low-density a-InGaZnO4 containing one V_O, ρ = 5.24 g cm⁻³
functional: HSE06 (relaxed in HSE06)
remark: a learned potential made the glass; probably too shallow; leaves out levels buried in the valence band
σ of the occupied KS defect level over sites, charge 0: 0.23 eV

interstitial H in amorphous In-Zn oxide (In:Zn = 1:1)
functional: HSE
remark: a learned potential made the glass; not checked against measurements; leaves out levels buried in the valence band; some of its traps are shallow in r2SCAN, and may ionise in a larger cell
standard deviation over sites of the filled Kohn-Sham defect level (charge -1, as a hydroxyl beside two trapped electrons): 0.38 eV

V_O defect in amorphous In-Ga-Zn oxide, In/Ga/Zn = 1/1/4
functional: HSE06 (relaxed in HSE06)
remark: a learned potential made the glass; probably too shallow; leaves out levels buried in the valence band; some of its traps are shallow in r2SCAN, and may ionise in a larger cell
σ of the occupied KS defect level over sites, charge 0: 0.33 eV

V_O defect in amorphous In-Ga-Zn oxide, In/Ga/Zn = 1/2/1
functional: HISS
remark: a learned potential made the glass; leaves out levels buried in the valence band
σ of the occupied KS defect level over sites, charge 0: 0.39 eV